CuPt-ordered In0.5Ga0.5Sb (space group R3m) by DFT (LDA) -> E_form -0.08 eV/atom
Nb2W2Se5Te3 (space group P3m1) by PBE+D3(BJ) -> length of lattice vector a 3.429 Å, cell length c 26.00 Å
BiSbSTe2 (space group C2/m) by MACE-MPA-0+D3(BJ) (machine-learned potential) -> frequency of the lowest Γ-point optical mode (negative values denote imaginary frequencies) 46.02 cm^-1
Ag4As4BaSr (space group I41/amd) by RPBE+D3 (remark: doubtful: it includes the strain energy of another functional's geometry) -> ΔE_mix vs. I4/mmm BaAg2As2 and I4/mmm SrAg2As2 4.694 meV per atom
ordered Hf0.5Zr0.5O2 (space group P21/c) by DFT-PBEsol -> shortest interatomic distance 2.087 Å
(110)-oriented Mo surface, t_film = 17.9 Å by PET-OMat-S (machine-learned potential) -> surface formation energy 2.78 J/m²; vs measured: Mo (Im-3m): mean surface energy 1.96 J/m² (solid-vapor, at the melting point)
(11-20)-oriented InO3Sc surface (space group R3c), t_film = 5.4 Å by vdW-DF -> calculated E_g^dir 2.022 eV
Ge4Si2Ti2W (space group C2) by DFT (r2SCAN) -> D_calc 7.769 g/cm3, mean NN distance 2.593 Å, length of lattice vector a 4.826 Å, unit-cell parameter b 8.374 Å, cell length c 6.625 Å, β angle of the conventional unit cell 90.17 °
CSiO4 (space group P321) by DFT-PBE -> calculated bandgap 5.63 eV
GeMg2O6Si (space group R3), Si-site Al, 1 out of 4 by DFT-PBE -> total magnetization of the cell 0.999 μ_B, maximum local spin moment 0.061 μ_B
CdZrN2 (space group R-3m) by DFT-PBE -> calculated E_g^dir 2.300 eV
BaMg2P2 (space group P-3m1), (11-20) surface, 6.6 Å film by DFT-PBE -> ionization potential 3.79 eV
ZrRuN2 (space group R-3m), (11-20) surface, 10.0 Å film by DFT-PBEsol -> vacuum work function 4.18 eV
(110)-oriented CuNi surface (space group Pm-3m), t_film = 5.9 Å by DFT-PBEsol -> surface formation energy 2.12 J/m²
TiSiC2 (space group R3m), P substituting for C (next to 1 Si and 3 Ti), 1 in 14 by MS2 (remark: doubtful: the moment doesn't fit the electron count, so bands are partly filled on this k-mesh) -> calculated largest energy gap near the Fermi level 1.095 eV, calculated HOMO-LUMO gap 0.000 eV
ordered MoTe1.5S0.5 (space group Cm), 2D sheet, 2L by DFT (LDA) -> calculated bandgap 0.63 eV
(010)-oriented MoN3W2 surface (space group Cm), t_film = 8.6 Å by DFT-PBEsol -> DOS within ~0.2 eV of E_F 0.557 states/eV per atom
TaWS2Se2 (space group P3m1), neutral Ta vacancy, 24-atom cell by DFT (LDA) -> DOS within ~0.4 eV of E_F 0.264 states/eV per atom
(010)-oriented CaCu4Ge4La surface (space group C2/m), t_film = 6.3 Å by DFT-PBE -> surface formation energy 1.15 J/m²
K3Ni2O4Rb (space group Amm2) by hybrid DFT (HSE06) (remark: doubtful: it includes the strain energy of another functional's geometry) -> ΔE_mix vs. I4/mmm Rb2NiO2 and I4/mmm K2NiO2 6.330 meV per atom
MoS2Se2W (space group Cm), 2D sheet, 2L by PBE+D3(BJ) (remark: doubtful) -> ionization potential 4.40 eV
marcasite FeTe2 (space group Pnnm), (001) surface, 3.9 Å film by DFT-PBE (remark: doubtful) -> surface formation energy 0.71 J/m²
(100)-oriented Cs2S3 surface (space group Cmc21), t_film = 11.4 Å by HSE06@PBE -> ionization potential 4.80 eV
Te2Zr (space group P-3m1) by PBE+D3(BJ) -> volume per atom 28.3 Å³ per atom